formula	functional	remark	result
the Σ3 (55-1)/(117)[1-10] asymmetric tilt grain boundary in fcc Al	RPBE	the same calculation in r2SCAN missed its lab check	grain-boundary energy, γGB 0.298 J/m2
Σ = 19 (532)[-111] symmetrical tilt GB in fcc Rh	PBEsol	the same calculation in r2SCAN missed its lab check	grain-boundary energy, γGB 1.546 J/m2
the Σ39 (752)[-111] symmetric tilt grain boundary in bcc Ta	PBEsol	the same calculation in r2SCAN missed its lab check	grain-boundary energy, γGB 1.397 J/m2
the asymmetric 46.4° grain boundary (12 -11 5)/(16 -3 -5) (Σ29) in bcc W	r²SCAN	not checked against measurements	grain-boundary energy γGB 2.8 J/m2